| crystal | system | theory | remark | result |
|---|---|---|---|---|
| the reaction CH3CH* → CH3C* + H* on Al/Rh-terminated RhAl(110) | - | optB88-vdW//rev-vdW-DF2 | the same calculation in rev-vdW-DF2 missed its lab check | forward barrier Ea,fwd, referenced to the adsorbed reactant 0.56 eV |
| decomposition of surface-bound BHCl₂ to surface-bound BCl₂ and hydrogen adatom on Ir(111) | - | r²SCAN+rVV10//rev-vdW-DF2 | the same calculation in rev-vdW-DF2 missed its lab check; the saddle is mainly another motion than the bond's breaking | forward barrier Ea,fwd, referenced to the adsorbed reactant 0.19 eV; transition-state energy referenced to the vapor-phase reactant -1.42 eV |
| dissociation of adsorbed SiH₂OCH₃ into adsorbed CH₃O and SiH₂ on the Si-terminated NbSi₂(10-12) surface | - | rev-vdW-DF2 | this method missed its lab check; the surface itself rearranges | forward barrier Ea,fwd, referenced to the adsorbed reactant 0.16 eV |
| CCHCHCHCC* → CCHCHCHC* + C* on Al/Sc-terminated Al₃Sc(111) | - | rev-vdW-DF2 | this method missed its lab check | forward barrier Ea,fwd, referenced to the adsorbed reactant 0.67 eV |
| NH₃(a) → NH₂(a) + H(a) on the Si-terminated (111) face of NiSi₂ | - | RPBE//rev-vdW-DF2 | - | forward barrier Ea,fwd, referenced to the adsorbed reactant 0.94 eV; transition-state energy referenced to the vapor-phase reactant 0.57 eV |
| reaction Rh(acac)(CO)* → Rh(CO)* + acac* on Si-terminated MnP-type RhSi(011) (axes b < a < c) | acac: acetylacetonate | RPBE//rev-vdW-DF2 | - | forward barrier Ea,fwd, referenced to the adsorbed reactant 0.88 eV |
| N₂* → 2 N* on F-precovered Ru(0001) (11.8 F/nm²) | slab area 1.02 × 10⁻¹⁴ cm² per cell | optB88-vdW//rev-vdW-DF2 | the same calculation in rev-vdW-DF2 missed its lab check on clean surfaces' barriers | forward barrier Ea,fwd, referenced to the adsorbed reactant 3.59 eV; reverse Ea relative to isolated adsorbed products 3.39 eV; transition-state energy referenced to the vapor-phase reactant 3.19 eV; transition-state energy relative to that on the clean surface, both referenced to the gas phase 2.36 eV |
| elementary step CH₃C(CH₂)NH₂* + * → CH₂C(CH₂)NH₂* + H* on θ-CuAl₂(001) with Al termination | - | r²SCAN+rVV10//rev-vdW-DF2 | the same calculation in rev-vdW-DF2 missed its lab check | forward barrier Ea,fwd, referenced to the adsorbed reactant 1.70 eV; transition-state energy referenced to the vapor-phase reactant -0.40 eV |
| reaction Ti(N(CH3)2)Cl2* → Ti(N(CH3)2)Cl* + Cl* on Al-terminated γ-TiAl(110) | - | r²SCAN+rVV10//rev-vdW-DF2 | the same calculation in rev-vdW-DF2 missed its lab check; the energy of spin polarization is rev-vdW-DF2's; the slab's lower magnetic state isn't used | forward barrier Ea,fwd, referenced to the adsorbed reactant 0.59 eV |
| the reaction CH3NCH* → CH2NCH* + H* on Si-terminated IrSi(011) (axes b < a < c) | - | rev-vdW-DF2 | this method missed its lab check | forward barrier Ea,fwd, referenced to the adsorbed reactant 1.30 eV |
| splitting of Mo(C₂H₄)Br₃* into co-products MoBr₃* and C₂H₄* on the (110) face of molybdenum | - | RPBE//rev-vdW-DF2 | a lower path, on which other bonds change too, may exist; a reactant or product has no intact minimum; further bonds break past the saddle | forward barrier Ea,fwd, referenced to the adsorbed reactant 0.88 eV |
| dissociation of MoO₂(NH)Br* into MoO₂Br* and NH* on Mo/N-terminated β-Mo₂N(001) | - | optB88-vdW//rev-vdW-DF2 | the same calculation in rev-vdW-DF2 missed its lab check; the program warned about an electronic state | forward barrier Ea,fwd, referenced to the adsorbed reactant 1.12 eV |
| reaction Co(CH₃N(CH₂)CH₂CH₂N(CH₃)CH₃)* → Co* + CH₃N(CH₂)CH₂CH₂N(CH₃)CH₃* on Al/Co-terminated CoAl(110) | - | r²SCAN+rVV10//rev-vdW-DF2 | the same calculation in rev-vdW-DF2 missed its lab check; the energy of spin polarization is rev-vdW-DF2's; the program warned about an electronic state; DFT didn't follow the whole path; the saddle is mainly another motion than the bond's breaking; the slab's lower magnetic state isn't used | forward barrier Ea,fwd, referenced to the adsorbed reactant 1.78 eV |
| Ta(C₂H₅)Cl₄(a) → Ta(C₂H₄)Cl₄(a) + H(a) on the Al-terminated (110) face of Al₃Ta | - | r²SCAN+rVV10//rev-vdW-DF2 | the same calculation in rev-vdW-DF2 missed its lab check; the barrier may be too low, as DFT didn't follow the whole path | forward barrier Ea,fwd, referenced to the adsorbed reactant 0.81 eV |
| cyclo[C(CH₂CH₃)CH₂CH₂CH₂CH]* → cyclo[C(CH₂CH₃)CH₂CH₂CHCH]* + H* on Al/Ir-terminated IrAl(110) | - | optB88-vdW//rev-vdW-DF2 | the same calculation in rev-vdW-DF2 missed its lab check | forward barrier Ea,fwd, referenced to the adsorbed reactant 0.83 eV; transition-state energy referenced to the vapor-phase reactant -0.35 eV |
| decomposition CHCHCC* → CCHCC* + H* over Si-terminated PtSi(011), indexed with b < a < c | - | r²SCAN+rVV10//rev-vdW-DF2 | the same calculation in rev-vdW-DF2 missed its lab check | forward barrier Ea,fwd, referenced to the adsorbed reactant 1.91 eV |
| surface reaction CHNH₂_ads → NH₂_ads + CH_ads on C54 TiSi₂(111), Si termination | - | rev-vdW-DF2 | this method missed its lab check | forward barrier Ea,fwd, referenced to the adsorbed reactant 1.07 eV |
| CH₃CHCH₂(ad) → CH₂CHCH₂(ad) + H(ad) on Co/Si-terminated CoSi(100) precovered with 15.4 × 10¹⁴ Si atoms/cm² | slab area 1.17 × 10⁻¹⁴ cm² per cell | rev-vdW-DF2 | this method missed its lab check on clean surfaces' barriers; the surface itself rearranges; the barrier may be too high, as the path starts above the reactants' lowest state; the layer rearranges into a higher form than its reference, and a lower one may exist | forward barrier Ea,fwd, referenced to the adsorbed reactant 1.78 eV |
| the reaction SiCl3* → SiCl2* + Cl* on Si-terminated tetragonal MoSi2(112) | - | r²SCAN+rVV10//rev-vdW-DF2 | the same calculation in rev-vdW-DF2 missed its lab check | forward barrier Ea,fwd, referenced to the adsorbed reactant 0.30 eV |
| CH₂(a) → CH(a) + H(a) on the Al-terminated (110) face of Al₃Ti | - | RPBE//rev-vdW-DF2 | - | forward barrier Ea,fwd, referenced to the adsorbed reactant 0.71 eV |
| splitting of surface-bound RhO into adsorbed rhodium and oxygen atoms on Rh(211) | - | RPBE//rev-vdW-DF2 | - | forward barrier Ea,fwd, referenced to the adsorbed reactant 0.63 eV |
| surface reaction Ta(CH₃)(NH₂)Cl₂* → Ta(NH₂)Cl₂* + CH₃* on the N termination of ε-phase TaN(10-11) | - | optB88-vdW//rev-vdW-DF2 | the same calculation in rev-vdW-DF2 missed its lab check; the barrier may be too low, as DFT didn't follow the whole path | forward barrier Ea,fwd, referenced to the adsorbed reactant 0.56 eV |
| AlHF₂(a) → AlF₂(a) + H(a) on the Al-terminated (100) face of RuAl | - | rev-vdW-DF2 | this method missed its lab check | forward barrier Ea,fwd, referenced to the adsorbed reactant 1.13 eV; transition-state energy referenced to the vapor-phase reactant -1.30 eV |
| the reaction CH3C(C)OH* → CH3C(C)O* + H* on Ru/Si-terminated CsCl-type RuSi(110) | - | rev-vdW-DF2 | this method missed its lab check | forward barrier Ea,fwd, referenced to the adsorbed reactant 0.58 eV |